First-principles data

PBEsol+DMFT run on tetragonal MnCu2Zn (space group P4/mmm) finished: highest long-lived on-site d-electron moment in the paramagnetic (PM) phase = 3.260 Bohr magnetons, max. instantaneous d moment = 3.458 Bohr magnetons
PBEsol+DMFT run on trigonal Ni7Al2 (space group P-3m1) finished: highest long-lived on-site d-electron moment in the paramagnetic (PM) phase = 0.190 Bohr magnetons, max. instantaneous d moment = 1.020 Bohr magnetons, effective mass enhancement = 1.679